DFT results

[r²SCAN] Zr3TiTa16N24 in P312: ρ_calc = 11.98 g/cm³, density of states at the Fermi energy = 0.05 per eV per atom
[r²SCAN] PaZr5N6 in C2/m: ρ_calc = 8.46 g/cm³, energy above the lowest-energy combination of other phases = 29 meV per atom, cohesion energy = 7.18 eV per atom, density of states at the Fermi energy = 0.41 per eV per atom
[r²SCAN] CsCa2 in P63/mmc: ρ_calc = 1.89 g/cm³, cohesion energy = 1.43 eV per atom, density of states at the Fermi energy = 0.711 per eV per atom
[vdW-DF-cx] W3MoSe8 in P-6m2: ρ_calc = 8.78 g/cm³, energy above the lowest-energy combination of other phases = 1 meV per atom
[r2SCAN+rVV10] LiCdSb in F-43m: ρ_calc = 5.45 g/cm³, energy above the lowest-energy combination of other phases = -47 meV per atom, cohesion energy = 2.37 eV per atom
[r²SCAN] KNaSb2O6 in R-3: ρ_calc = 4.71 g/cm³, energy above the lowest-energy combination of other phases = 6 meV per atom, cohesion energy = 4.19 eV per atom
[r²SCAN] Re6OsIr in Pmm2: ρ_calc = 21.48 g/cm³, energy above the lowest-energy combination of other phases = 16 meV per atom, cohesion energy = 7.70 eV per atom, density of states at the Fermi energy = 0.70 per eV per atom
[r2SCANh] LiSr2Al(CN2)4 in Pbcn: ρ_calc = 2.95 g/cm³
[r2SCAN+rVV10] Ca4SbBr5 in P2/m: ρ_calc = 3.54 g/cm³, energy above the lowest-energy combination of other phases = 31 meV per atom, cohesion energy = 3.92 eV per atom
[r²SCAN] TiNb4 in I4/m: ρ_calc = 7.82 g/cm³, energy above the lowest-energy combination of other phases = 21 meV per atom, cohesion energy = 6.04 eV per atom, density of states at the Fermi energy = 1.52 per eV per atom
[r²SCAN] Na2ZnSn5 in I-42d: ρ_calc = 5.15 g/cm³, energy above the lowest-energy combination of other phases = -11 meV per atom, cohesion energy = 2.63 eV per atom
[r2SCAN+rVV10] In2BiSe in I41/amd: ρ_calc = 7.85 g/cm³, energy above the lowest-energy combination of other phases = 44 meV per atom, cohesion energy = 2.94 eV per atom, density of states at the Fermi energy = 0.28 per eV per atom